Computed values

Q: What does DD-PBE0 give for substitutional N on the O site in amorphous In-Zn-O (In:Zn = 1:3) (O site, first shell in the undefected cell: 2 Zn at 1.92, 2.15 Å + 2 In at 2.17, 2.43 Å) (remark: a learned potential made the glass; not checked against measurements, and a related check on crystals missed; one site in one model; includes a lasting rearrangement of the glass)?
A: The energy of the oxygen vacancy filling reaction with half a molecule of N2 (defect charge 0 unfilled and -1 filled, Fermi level at the conduction band minimum, negative if favoured) is 0.38 eV and the energy of the oxygen vacancy filling reaction with half a molecule of N2 (defect charge +2 unfilled and -1 filled, Fermi level at the conduction band minimum, negative if favoured) is -0.10 eV.

Q: What does TASK on r2SCAN geometries give for InP (F-43m) with Te on 3.7% of the P sites (7.3×10²⁰ cm⁻³) (periodic array of neutral dopants, at the undoped r2SCAN+rVV10 lattice, no spin-orbit coupling) (remark: not checked against measurements)?
A: The shift of the valence band maximum on doping, referenced to the host atomic cores is -0.048 eV, the remaining spectral weight at the top of the valence band is 99 %, the proportion of the VBM wavefunction residing on Te is 3.1 %, the E_C(doped) − E_C(undoped) with the host cores aligned is -0.051 eV, the fraction of spectral weight preserved at the conduction band edge is 97 % and the proportion of the CBM wavefunction residing on Te is 0.8 %.

Task: estimate the rev-vdW-DF2 result for RhCl(CO)2 adsorbed on Rh(111) precovered with 7.9 CO per nm² (1.01 nm² cell) (remark: this method missed its lab check on clean surfaces; an adsorbed state may be short-lived).
Answer: chemisorption or physisorption energy (negative if bound) -2.25 eV and adsorption energy penalty vs. the clean surface (positive = weaker binding) 1.32 eV

Task: estimate the r2SCAN-D4//PBE0-D3(BJ) result for the gas-phase reaction AlMe2(OiPr) + H2O → AlMe2(OH) + iPrOH (remark: not checked against measurements).
Answer: 298 K reaction enthalpy 0.4 kJ/mol

Q: What does transition-state theory on r2SCAN+rVV10 give for the reaction Te (adatom) + Sb (top layer) → Te (top layer) + Sb (adatom) (an adatom's exchange into the top layer) on bare GaSb(110) (1.58 nm² supercell) (remark: not checked against measurements; a spin crossing wasn't calculated; a structure isn't fully relaxed; its electronic state is in doubt)?
A: The log10 k_int (k_int in s⁻¹, from an intermediate) at 400 °C is 6.3, the log10 k_int (k_int in s⁻¹, from an intermediate) at 550 °C is 7.4 and the log10 k_int (k_int in s⁻¹, from an intermediate) at 700 °C is 8.2.

Q: What does ωB97M-V//ωB97X-D3(BJ) give for the gas-phase dissociation GaMe(hfac)⁺ → Ga(hfac)⁺ + CH3 (hfac: hexafluoroacetylacetonato) (remark: not checked against measurements)?
A: The dissociation energy (T = 0 K) is 3.80 eV.

Q: What does HSE06 give for a substitutional La impurity at the Al site (La_Al) in α-aluminium oxide (R-3c, No. 167) (charge +1, spin 1/2, about C1 symmetry, nucleus: O with 3 Al at 1.86 to 1.95 Å, 1 O at 2.08 Å and 1 La at 2.22 Å, 2.08 Å from the atom with the most spin)?
A: The ¹⁷O A-tensor eigenvalue of smallest magnitude is -10.1 MHz, the ¹⁷O HFC principal value A_ii (second largest in magnitude) is -10.7 MHz, the ¹⁷O HFC principal value A_ii (greatest in magnitude) is -206 MHz and the core-polarisation term of the isotropic ¹⁷O HFCC is 54.7 MHz.

Q: What does HSE06 on r2SCAN geometries give for a Ga atom (bonded to 4 O; 3.62 Å from the defect) at an O vacancy (charge +2; the missing O was bonded to 1 In, 1 Ga and 2 Zn; nearest metals Zn at 2.0 Å, Ga at 2.1 Å, Zn at 2.1 Å, In at 2.9 Å and Zn at 3.1 Å) in low-density a-InGaZnO4 (ρ = 4.75 g/cm³) (remark: such values missed their lab check; a learned potential made the glass)?
A: The ⁷¹Ga QCC (C_Q) is -33.7 MHz.

Task: estimate the LAK on r2SCAN geometries result for an O atom (bonded to 2 Ga and 1 Zn; 2.63 Å from the defect) at an O vacancy holding one H (charge -1; as H on metal; the missing O was bonded to 2 Ga and 2 Zn; nearest metals Ga at 1.8 Å, Ga at 2.2 Å, Zn at 2.4 Å, Zn at 2.6 Å and Zn at 2.9 Å) in amorphous mixed oxide of indium, gallium and zinc in the atomic proportions 1:3:6 (remark: such values missed their lab check; a learned potential made the glass; metals trap two of the electrons, and in HSE06 such forms are almost never as stable as charge +1).
Answer: ¹⁷O quadrupole coupling C_Q (eQV_zz/h) 4.32 MHz

Task: estimate the r2SCAN (VASP) result for P_Ge at the ISF on the (111) plane in Ge (germanium) (Fd-3m, No. 227) (q = +1, with respect to the same defect in the bulk) (remark: not checked against measurements).
Answer: site energy ΔE in a hexagonal (ABA) stacking environment, 0.4 Å from the central plane of the planar defect -0.024 eV, site energy ΔE in a hexagonal (ABA) stacking environment, 2.9 Å from the central plane of the planar defect -0.003 eV, site energy at 3.7 Å from the fault center (cubic stacking) -0.017 eV and site energy at 10.3 Å from the fault center (cubic stacking) 0.001 eV

Q: What does PBEsol give for N atoms randomly occupying interstitial sites in NiSi2 (nickel disilicide) (Fm-3m, No. 225) (N_defects/N_sites = 2.9/100)?
A: The g(E_F), electronic density of states per atom at the Fermi level is 0.28 states/(eV atom).

Q: What does CCSD(T)//ωB97X-D3(BJ) give for the gas-phase dissociative ionization e⁻ + SF2Cl → SF2 + Cl⁺ + 2 e⁻ (remark: not checked against measurements)?
A: The thermodynamic threshold (T = 0 K) is 13.85 eV.